Compound	System	Theory	Remark	Result
C54 TiSi2(001)/wurtzite AlN(000-1) (N-terminated) coincidence interface with B at a substitutional Si site	lowest-energy site, 1 solute per 0.79 nm², 4:9 surface-cell match, 0.1° rotation, AlN strained 2.5% and 1.9%, a < b < c setting	DFT (r2SCAN)	an idealized interface, with no sites tried inside the AlN; a lower, rearranged form isn't counted	shortest B-Si distance from the solute 1.98 Å; shortest B-Ti distance from the solute 2.51 Å; B solute charge from Bader analysis -2.17 e; B solute Voronoi volume 13.0 Å3
interstitial B at the coincidence interface of tetragonal MoSi2(110) with O-terminated α-quartz SiO2(0001)	ground-state solute site, one solute per 1.59 nm² of interface, lattice-matched at 9:7 surface cells with a 19° twist, SiO2 strained by 4.4% and 4%	DFT (r2SCAN)	an idealized interface, with no sites tried inside the SiO2; the partner has distorted	shortest B-Si distance from the solute 1.94 Å; shortest B-Mo distance from the solute 2.03 Å; B solute charge from Bader analysis -1.16 e; B solute Voronoi volume 11.8 Å3